Within PBEsol on rescaled r²SCAN geometries, an unsupported (111) film with a thickness of 1.24 nm, made of Cu in Fm-3m (slab of 6 atomic layers, ordered O adlayer (9 atoms/nm²) on the top surface, 300 K, transport along [10-1]) (remark: not checked against measurements; functionals differ widely on its moments) is found to have a ballistic conductance per unit width of 11.8 G₀/nm, a ballistic Landauer conductance per cross-sectional area G/A of 0.738 ×10¹⁵ S/m², a ballistic G/A as a fraction of the bulk value of 0.624, an electrical conductivity normalized to the bulk value for the same constant relaxation time of 0.414 and a ballistic conductance relative to the clean film along the same crystal direction of 0.606.
An unsupported (111) film with a thickness of 0.69 nm, made of Al in Fm-3m (slab of 3 atomic layers, ordered Cl adlayer (7.3 atoms/nm²) on the top surface, 300 K, transport along [10-1]) was studied in PBEsol on rescaled r²SCAN geometries (remark: not checked against measurements; partly reconstructed from the ideal cut; the adsorbed atoms are so close that they probably repel and overlap), where its ballistic Landauer conductance per unit width at μ − EF = -0.2 eV equals 12.7 G₀/nm, its ballistic Landauer conductance per unit width at μ − EF = -0.1 eV equals 13.1 G₀/nm, its ballistic Landauer conductance per unit width at μ − EF = +0.1 eV equals 13.9 G₀/nm and its ballistic Landauer conductance per unit width at μ − EF = +0.2 eV equals 14.0 G₀/nm.
Within RPBE on rescaled r²SCAN geometries, an unsupported (110) film with a thickness of 0.57 nm, made of CuAl2 in I4/mcm ([1-1-1] transport at 300 K, 5-atomic-layer slab with two Al-terminated surfaces, each cleaved 1.35 Å above the underlying Al layer, top side carrying an ordered F adlayer of 4.9 × 10¹⁴ atoms/cm²) (remark: not checked against measurements) is found to have a ballistic Landauer conductance per unit width at μ − EF = -0.2 eV of 4.32 G₀/nm, a ballistic Landauer conductance per unit width at μ − EF = -0.1 eV of 4.78 G₀/nm, a ballistic Landauer conductance per unit width at μ − EF = +0.1 eV of 5.32 G₀/nm and a ballistic Landauer conductance per unit width at μ − EF = +0.2 eV of 4.53 G₀/nm.
An unsupported (110) film with a thickness of 3.05 nm, made of Pt in Fm-3m (22-layer slab at 300 K, current in the [001] direction) was studied in PBEsol (remark: not checked against measurements), where its ballistic Landauer conductance per unit width at μ − EF = -0.2 eV equals 67.0 G₀/nm, its ballistic Landauer conductance per unit width at μ − EF = -0.1 eV equals 70.9 G₀/nm, its ballistic Landauer conductance per unit width at μ − EF = +0.1 eV equals 58.0 G₀/nm and its ballistic Landauer conductance per unit width at μ − EF = +0.2 eV equals 47.3 G₀/nm.
A free-standing 0.44 nm thick (100) film of CoSi in P213 (8 atomic layers, both faces Co/Si-terminated and cut 1.32 Å above the next Co/Si layer, 300 K, current along the more conductive in-plane <100> axis) was studied in RPBE on rescaled r²SCAN geometries (remark: not checked against measurements; functionals differ widely on its moments), where its ballistic Landauer conductance per unit width at μ − EF = -0.2 eV equals 2.58 G₀/nm, its ballistic Landauer conductance per unit width at μ − EF = -0.1 eV equals 2.93 G₀/nm, its ballistic Landauer conductance per unit width at μ − EF = +0.1 eV equals 3.22 G₀/nm and its ballistic Landauer conductance per unit width at μ − EF = +0.2 eV equals 3.07 G₀/nm.
An unsupported (100) film with a thickness of 0.77 nm, made of NiSi in Pnma (12 atomic layers thick, terminated on each side by Si 0.87 Å above the next Ni plane before relaxation, ordered top-side O adsorption at 5.4×10¹⁴ atoms/cm², [001] transport at 300 K) was studied in r²SCAN (remark: not checked against measurements), where its ballistic Landauer conductance per unit width at μ − EF = -0.2 eV equals 2.83 G₀/nm, its ballistic Landauer conductance per unit width at μ − EF = -0.1 eV equals 3.39 G₀/nm, its ballistic Landauer conductance per unit width at μ − EF = +0.1 eV equals 3.04 G₀/nm and its ballistic Landauer conductance per unit width at μ − EF = +0.2 eV equals 3.08 G₀/nm.
Within RPBE on rescaled r²SCAN geometries, an unsupported (110) film with a thickness of 0.68 nm, made of WSi2 in I4/mmm (slab of 3 atomic layers, ordered Cl adlayer (5.6 atoms/nm²) on the top surface, 300 K, transport along [1-1-1]) (remark: not checked against measurements) is found to have a ballistic conductance per unit width of 4.93 G₀/nm, a ballistic Landauer conductance per cross-sectional area G/A of 0.555 ×10¹⁵ S/m², a ballistic G/A as a fraction of the bulk value of 3.48, an electrical conductivity normalized to the bulk value for the same constant relaxation time of 1.53, a ratio of majority-spin to total ballistic conductance of 48 % and a ballistic conductance relative to the clean film along the same crystal direction of 0.674.
Within r²SCAN, an unsupported (100) film with a thickness of 1.24 nm, made of CoSi2 in Fm-3m (conduction along [001] at 300 K, ordered array of 7.1 chlorine adatoms per nm² on the upper face of 9 atomic layers ending in silicon on both sides) (remark: not checked against measurements) is found to have a ballistic Landauer conductance per unit width at μ − EF = -0.2 eV of 12.7 G₀/nm, a ballistic Landauer conductance per unit width at μ − EF = -0.1 eV of 12.2 G₀/nm, a ballistic Landauer conductance per unit width at μ − EF = +0.1 eV of 12.1 G₀/nm and a ballistic Landauer conductance per unit width at μ − EF = +0.2 eV of 11.0 G₀/nm.
Within PBEsol on rescaled r²SCAN geometries, an unsupported (110) film with a thickness of 0.22 nm, made of W in Im-3m (1 ML, T = 300 K, I ∥ [001]) (remark: not checked against measurements) is found to have a ballistic conductance per unit width of 9.84 G₀/nm, a ballistic Landauer conductance per cross-sectional area G/A of 3.42 ×10¹⁵ S/m², a ballistic G/A as a fraction of the bulk value of 3.45 and an electrical conductivity normalized to the bulk value for the same constant relaxation time of 2.75.
An unsupported (111) film with a thickness of 1.9 nm, made of Ag in Fm-3m (8-layer slab at 300 K, current in the [10-1] direction) was studied in r²SCAN (remark: not checked against measurements), where its ballistic Landauer conductance per unit width at μ − EF = -0.2 eV equals 21.6 G₀/nm, its ballistic Landauer conductance per unit width at μ − EF = -0.1 eV equals 21.8 G₀/nm, its ballistic Landauer conductance per unit width at μ − EF = +0.1 eV equals 22.3 G₀/nm and its ballistic Landauer conductance per unit width at μ − EF = +0.2 eV equals 22.6 G₀/nm.
A free-standing 4.01 nm thick (110) film of Mo in Im-3m (18 atomic layers, 300 K, current along [001]) was studied in PBEsol + non-self-consistent spin-orbit coupling on rescaled r²SCAN geometries (remark: not checked against measurements), where its ballistic Landauer conductance per unit width at μ − EF = -0.2 eV equals 63.1 G₀/nm, its ballistic Landauer conductance per unit width at μ − EF = -0.1 eV equals 63.4 G₀/nm, its ballistic Landauer conductance per unit width at μ − EF = +0.1 eV equals 69.3 G₀/nm and its ballistic Landauer conductance per unit width at μ − EF = +0.2 eV equals 75.2 G₀/nm.
An unsupported (100) film with a thickness of 1.16 nm, made of TaP in I41md (7-layer slab at 300 K, current in the [010] direction) was studied in r²SCAN (remark: not checked against measurements; magnetic here, unlike the bulk, perhaps spuriously), where its ballistic Landauer conductance per unit width at μ − EF = -0.2 eV equals 4.74 G₀/nm, its ballistic Landauer conductance per unit width at μ − EF = -0.1 eV equals 4.71 G₀/nm, its ballistic Landauer conductance per unit width at μ − EF = +0.1 eV equals 3.17 G₀/nm and its ballistic Landauer conductance per unit width at μ − EF = +0.2 eV equals 3.37 G₀/nm.
Within PBEsol on rescaled r²SCAN geometries, an unsupported (111) film with a thickness of 0.44 nm, made of Ir in Fm-3m (2-layer slab at 300 K, current in the [1-21] direction) (remark: not checked against measurements) is found to have a ballistic conductance per unit width of 12.2 G₀/nm, a ballistic Landauer conductance per cross-sectional area G/A of 2.14 ×10¹⁵ S/m², a ballistic G/A as a fraction of the bulk value of 1.06 and an electrical conductivity normalized to the bulk value for the same constant relaxation time of 0.731.
An unsupported (110) film with a thickness of 1.48 nm, made of RuAl in Pm-3m (7-layer slab at 300 K, current in the [1-10] direction) was studied in PBEsol + non-self-consistent spin-orbit coupling on rescaled r²SCAN geometries (remark: not checked against measurements; functionals differ widely on its moments), where its ballistic Landauer conductance per unit width at μ − EF = -0.2 eV equals 17.9 G₀/nm, its ballistic Landauer conductance per unit width at μ − EF = -0.1 eV equals 16.6 G₀/nm, its ballistic Landauer conductance per unit width at μ − EF = +0.1 eV equals 14.8 G₀/nm and its ballistic Landauer conductance per unit width at μ − EF = +0.2 eV equals 13.7 G₀/nm.
A free-standing 1.18 nm thick (001) film of NbAs in I41md (8 atomic layers, unlike faces with the top one Nb-terminated, with 8.3 N atoms/nm² adsorbed in an ordered layer on the top face, 300 K, current along the more conductive in-plane <100> axis) was studied in PBEsol + non-self-consistent spin-orbit coupling on rescaled r²SCAN geometries (remark: not checked against measurements), where its ballistic conductance per unit width equals 6.86 G₀/nm, its ballistic Landauer conductance per cross-sectional area G/A equals 0.455 ×10¹⁵ S/m², its ballistic G/A as a fraction of the bulk value equals 9.80 and its electrical conductivity normalized to the bulk value for the same constant relaxation time equals 7.95.
A free-standing 1.68 nm thick (10-10) film of MoP in P-6m2 (12 atomic layers, unlike faces with the top one P-terminated, 300 K, current along [0001]) was studied in RPBE on rescaled r²SCAN geometries (remark: not checked against measurements), where its ballistic Landauer conductance per unit width at μ − EF = -0.2 eV equals 12.1 G₀/nm, its ballistic Landauer conductance per unit width at μ − EF = -0.1 eV equals 12.8 G₀/nm, its ballistic Landauer conductance per unit width at μ − EF = +0.1 eV equals 11.1 G₀/nm and its ballistic Landauer conductance per unit width at μ − EF = +0.2 eV equals 10.9 G₀/nm.